Computed values

C18H8N4O2 (C2/m), pressure: 4 GPa / r²SCAN+D3(BJ) / hole mass (harmonic mean over directions): 1.612 m_e
SrAuO2 (strontium gold oxide) (C2/m), -0.5% [010] uniaxial strain / DFT-r2SCAN (remark: doubtful) / hole mass (harmonic mean over directions): 1.448 m_e
4H-ZnS (P63mc), +5.4% shear strain between [0001] and [1-100] / DFT-PBEsol / hole mass (harmonic mean over directions): 0.412 m_e / energy relative to the unstrained cell: 5.110 meV/atom / shear stress: 1.575 GPa [expt.: unstrained ZnS (phase not stated): hole mass = 0.58 m_e (300 K, zincblende and wurtzite not distinguished)]
BiCd2PSe6 (Cmc2_1) / DFT-PBEsol (remark: doubtful) / hole mass (harmonic mean over directions): 0.542 m_e
Ca2BiSbO6 (C2/m), on the lattice of Ba2BiSbO6 / LAK (remark: doubtful) / hole mass (harmonic mean over directions): 1.511 m_e
As2S3 (P21/m) / SOGGA11 / hole mass (harmonic mean over directions): 0.416 m_e / median energy of the optical transitions: 2.253 eV
Cs2SiS3 (C2/m), +3% strain along the [100] axis, no transverse cell relaxation / DFT-PBEsol / hole mass (harmonic mean over directions): 1.960 m_e / energy relative to the unstrained cell: 2.285 meV/atom / uniaxial stress, positive in tension: 0.776 GPa
Ga5C3N (P6_3mc) / DFT-r2SCAN / hole mass (harmonic mean over directions): 0.454 m_e / shear modulus (Hill average): 104.5 GPa / Young's modulus (Hill average): 255.8 GPa / elastic constant C11: 331.2 GPa / elastic constant C12: 111.0 GPa
Sr4Sn3O10 (strontium tin oxide) (I4/mmm), +2.4% (100) biaxial strain, out-of-plane dimension fixed / DFT-PBEsol / hole mass (harmonic mean over directions): 1.256 m_e / mean in-plane stress, positive in tension: 7.204 GPa
Ag2CdCl4 (silver cadmium chloride) (C2/m) / DFT-r2SCAN (remark: doubtful) / hole mass (harmonic mean over directions): 3.055 m_e
BiFeO3 (P4mm), +3% uniaxial strain along [100], other dimensions held / rev-vdW-DF2 (remark: doubtful) / hole mass (harmonic mean over directions): 2.670 m_e
GeSc4Se7 (P-3m1) / r²SCAN+rVV10 / hole mass (harmonic mean over directions): 0.619 m_e
Mo3SSe5 (Cm) / GFN1-xTB (tight binding) / hole mass (harmonic mean over directions): 1.623 m_e
MgBeZn4S6 (magnesium beryllium zinc sulfide) (Cm), -2% [100] uniaxial strain / DFT-r2SCAN / hole mass (harmonic mean over directions): 0.612 m_e / energy relative to the unstrained cell: 2.377 meV/atom / uniaxial stress, positive in tension: -1.899 GPa
LuAlH6 (lutetium aluminum hydride) (R-3m), pressure: 4 GPa / DFT-r2SCAN (remark: doubtful) / hole mass (harmonic mean over directions): 0.456 m_e
AlGaRh2Fe2Ti2 (P-4m2) / DFT-r2SCAN (remark: doubtful: the gap is so narrow that the bands may be inverted) / hole mass (harmonic mean over directions): 0.202 m_e
germanium disulfide (GeS2) (P2_1/c) / DFT-r2SCAN (remark: doubtful) / hole mass (harmonic mean over directions): 1.724 m_e
Pb2SSe (R3m) / LDA (VWN) / hole mass (harmonic mean over directions): 0.421 m_e
CuSc5Se6S2 (R3m) / DFT-PBEsol / hole mass (harmonic mean over directions): 0.947 m_e
KMgAsO4 (I-4) / DFT-PBEsol (remark: doubtful) / hole mass (harmonic mean over directions): 6.107 m_e
CaRb2Se2O8 (R-3m) / DFT-r2SCAN (remark: doubtful) / hole mass (harmonic mean over directions): 4.906 m_e
Bi2TeO6 (Cmce) / DFT-r2SCAN / hole mass (harmonic mean over directions): 2.716 m_e / median energy of the optical transitions: 7.382 eV
K2CdSnI6 (potassium cadmium tin iodide) (R3), biaxial ε∥ = +2%, (0001) plane / DFT-r2SCAN / hole mass (harmonic mean over directions): 0.788 m_e / energy relative to the unstrained cell: 2.650 meV/atom / mean in-plane stress, positive in tension: 0.515 GPa
Al7PSb6 (I-4m2) / DFT-r2SCAN / hole mass (harmonic mean over directions): 0.224 m_e / shear modulus (Hill average): 34.30 GPa / Young's modulus (Hill average): 86.26 GPa / elastic constant C11: 111.5 GPa / elastic constant C12: 23.77 GPa